Computed values

HSE predicts that the (100) surface of Ho3GaO6 (holmium gallium oxide) (space group No. 36) (a half layer of O termination above Ho, a half layer of O and HoGaO2, from the bulk band edges) (remark: 4f levels left out) has an ionization energy of 6.66 eV.